- PtLaSr$_2$O$_6$ [P2$_1$/c]: r²SCAN Pt–O nearest-neighbor distance 1.97 Å, La–O nearest-neighbor distance 2.33 Å, Sr–O nearest-neighbor distance 2.54 Å
- VTiSe$_3$ [R$\bar{3}$]: HSE calculated min. direct gap 1.02 eV
- AuPtCa$_2$ [Amm2]: r²SCAN Ca 3d contribution to N(E$_F$) in states per eV per Ca atom 0.24, Pt 5d contribution to N(E$_F$) in states per eV per Pt atom 0.11, Au 5d contribution to N(E$_F$) in states per eV per Au atom 0.029
- PdGeF$_6$ [R$\bar{3}$]: r²SCAN electron density-of-states effective mass 21 m0, conduction band effective density of states N$_c$ at 300 K 2.3e+21 cm⁻³, ΔE to next CB (same spin) 0.05 eV, m$_h$ 19 m0, m*$_{DOS}$,h 28 m0, effective density of states in the valence band at 300 K 3.7e+21 cm⁻³
- BaCaMo2O8 [I-4m2]: r²SCAN + SOC hole-band spin splitting 0.00 meV, spin splitting Δ$_{CB}$ 0.00 meV
- VBaSbO$_6$ [P$\bar{3}$1c]: r²SCAN magnitude of the V quadrupole coupling constant 0.715 MHz, V NQR frequency ν$_{NQR}$ (highest line) 0.153 MHz, principal component of the electric field gradient at the antimony site 0.83 ×10²¹ V/m², EFG asymmetry (Sb) 0.00, magnitude of the Sb quadrupole coupling constant 10.9 MHz, Sb NQR frequency ν$_{NQR}$ (highest line) 3.26 MHz
- LuTiO3 [Cc]: r²SCAN+U rigidity modulus 82.3 GPa, E-modulus 212 GPa, Poisson ratio 0.29, crystal density 7.36 g/cm3, hydrostatic bulk modulus 165 GPa, universal anisotropy factor A$_U$ 0.17
- Zn$_3$AgBa$_2$ [Fmmm]: r²SCAN worst-axis ρ$_{0λ}$ 19.2 ×10⁻¹⁶ Ω m²
- BiK$_2$Rb [Fm$\bar{3}$m]: r²SCAN+rVV10 number of electrons in occupied 6p states per Bi atom 4.8, occupied Bi 6p band center relative to the valence band maximum -0.39 eV
- MgPd8Ga2 [C2/m]: r²SCAN g(E$_F$) 0.35 per eV per atom
- Al$_{12}$Pt$_7$Y$_2$ [P$\bar{6}$]: r²SCAN plasma frequency 3.43 eV, Fermi velocity v$_F$ (rms) 6.21 ×10⁵ m/s, product of resistivity and mean free path 27.1 ×10⁻¹⁶ Ω m², min. plasma freq. 2.04 eV, maximum plasma energy ħω_p 5.20 eV, best-axis ρλ 12.4 ×10⁻¹⁶ Ω m²
- ScInO3 [P63/mmc]: r²SCAN + SOC hole-band spin splitting 0.00 meV, linear-in-k valence-band spin-splitting parameter 0.00 eV Å, spin splitting Δ$_{CB}$ 0.00 meV, CB spin-splitting coefficient α 0.00 eV Å
- BiSbSe3 [Pnma]: r²SCAN+rVV10 elastic stiffness C11 44.3 GPa, elastic stiffness C12 25.4 GPa, elastic stiffness C13 25.1 GPa, elastic stiffness C22 76.6 GPa, elastic stiffness C23 18.2 GPa, elastic stiffness C33 29.5 GPa
- AgPd$_2$Y$_3$ [Cmmm]: r²SCAN worst-axis ρ$_{0λ}$ 11.9 ×10⁻¹⁶ Ω m²
- Li$_2$BF$_5$ [I4$_1$/amd]: r²SCAN magnitude of the B quadrupole coupling constant 0.081 MHz, B NQR frequency ν$_{NQR}$ (highest line) 0.040 MHz
- Ni$_4$ZrY [F$\bar{4}$3m]: r²SCAN avg. Bader vol. (Y) 13.7 Å^3, avg. Bader vol. (Zr) 14.7 Å^3, avg. Bader vol. (Ni) 14.5 Å^3
- AlTa$_5$Si$_2$ [I4/mcm]: r²SCAN reflectivity for light of wavelength 450 nm 46 %, reflectivity for light of wavelength 550 nm 50 %, reflectivity for light of wavelength 633 nm 52 %, reflectivity for light of wavelength 650 nm 52 %
- CeCaN$_2$ [R$\bar{3}$m]: r²SCAN bulk modulus B 132 GPa
- NpF$_4$ (neptunium tetrafluoride) [C2/c]: r²SCAN magnetic moment per atom 0.00 μB/atom
- Ti2VGa [P4/mmm]: r²SCAN Ti–V nearest-neighbor distance 2.72 Å, Ti–Ga nearest-neighbor distance 2.74 Å
- C$_6$H$_4$BrN$_3$O$_4$ [P2$_1$/c]: r²SCAN+rVV10 number of electrons in occupied 2p states per C atom 2.5, occupied C 2p band center relative to the valence band maximum -5.31 eV, number of electrons in occupied 1s states per H atom 0.5, occupied H 1s band center relative to the valence band maximum -6.87 eV, number of electrons in occupied 2p states per O atom 4.4, occupied O 2p band center relative to the valence band maximum -3.67 eV
- CaPtNpO6 [P-31c]: r²SCAN shifted to the HSE06 gap RI at 589 nm (polarization ⊥ c) 2.48, refractive index along the c axis at 589 nm 2.14
- AcAl3(BO3)4 [R32]: r²SCAN hull distance 23 meV/atom, crystal binding energy relative to isolated atoms 6.71 eV atom⁻¹, crystal density 4.73 g/cm3, heat of formation with spin-orbit effects included -3.048 eV atom⁻¹
- GaNi$_3$La$_2$Ge$_4$ [P$\bar{4}$m2]: r²SCAN plasma frequency 4.28 eV, Fermi velocity v$_F$ (rms) 5.32 ×10⁵ m/s, product of resistivity and mean free path 15.2 ×10⁻¹⁶ Ω m², min. plasma freq. 2.46 eV, maximum plasma energy ħω_p 4.95 eV, best-axis ρλ 11.6 ×10⁻¹⁶ Ω m²